Simulation summary

monoclinic hafnium(IV) oxide, Nb(Hf)–Ca(Hf) pair, charge 0, spin 1/2, about C1 symmetry, nucleus: Hf with 7 O at 2.04 to 2.20 Å, 2.09 Å from the atom with the most spin by HSE06 (remark: this charge is never the stable one; the isotropic part lacks core polarization) → isotropic ¹⁷⁷Hf hyperfine coupling a -21.7 MHz, axial ¹⁷⁷Hf hyperfine coupling b (A∥ = a + 2b) -0.80 MHz
HfZrO4 (hafnium zirconate) (Pc, #7), Ta(Hf)–Mg(Hf) pair, polar orthorhombic phase, Hf and Zr in alternate (001) planes, charge 0, spin 1/2, about C1 symmetry, nucleus: Hf with 7 O at 2.02 to 2.27 Å, 2.27 Å from the atom with the most spin by DD-PBE0 on HSE06 geometries (remark: the isotropic part lacks core polarization) → isotropic ¹⁷⁷Hf hyperfine coupling a -14.9 MHz, axial ¹⁷⁷Hf hyperfine coupling b (A∥ = a + 2b) -0.78 MHz